formula & symmetry & system & method & result \\
\hline
K$_2$CdP$_2$O$_7$ & C2/c, No. 15 & conduction-band electrons & HSE06 with spin–orbit coupling & thermopower S with 1e+18 carriers/cm³ at 900 K -550 μV/K; thermopower S with 1e+19 carriers/cm³ at 900 K -353 μV/K; thermopower S with 1e+20 carriers/cm³ at 900 K -167 μV/K \\
GaTeF & Pnnm & - & r2SCAN+rVV10 & constant-volume specific heat capacity at 298 K 0.316 J g⁻¹ K⁻¹ \\
C$_{18}$H$_{16}$MnN$_5$O$_4$ & P-1, No. 2 & - & r2SCAN+rVV10 and HSE06 & frequency of the highest polar LO mode 3197 cm-1 \\
pyrite-type CdS2 & Pa-3 & - & r²SCAN & average vibrational frequency of the cadmium atoms 89 cm-1; average vibrational frequency of the sulfur atoms 245 cm-1 \\
InSbSe & Cm, No. 8 & - & r²SCAN & NLO coefficient d$_{powder}$ 21.2 pm/V; maximum second-order NLO coefficient d for co-polarized fundamental and SH waves 46.0 pm/V; Miller δ 0.071 pm/V \\
Cs$_2$GeSe$_4$ & C2/m, No. 12 & absolute temperature 300 K & r2SCAN+rVV10 & phonon frequency at which cumulative κ$_{lat}$ reaches 50% of the total 21 cm-1; phonon frequency at which cumulative κ$_{lat}$ reaches 90% of the total 50 cm-1 \\
SrCa2O3 & P-3m1 & - & r²SCAN & square root of the c-axis mean-square displacement (MSD) of Sr at 298 K 0.074 angstrom; √⟨u_⊥c²⟩ of Sr at 298 K 0.070 angstrom; square root of the c-axis mean-square displacement (MSD) of Ca at 298 K 0.072 angstrom; √⟨u_⊥c²⟩ of Ca at 298 K 0.074 angstrom; square root of the c-axis mean-square displacement (MSD) of O at 298 K 0.080 angstrom; √⟨u_⊥c²⟩ of O at 298 K 0.080 angstrom \\
ZrNbO$_4$F & P222$_1$, No. 17 & p-type conduction & r2SCAN with spin–orbit coupling & thermopower S with 1e+18 carriers/cm³ at 300 K 636 μV/K; thermopower S with 1e+19 carriers/cm³ at 300 K 439 μV/K; thermopower S with 1e+20 carriers/cm³ at 300 K 250 μV/K; thermopower S with 1e+21 carriers/cm³ at 300 K 109 μV/K \\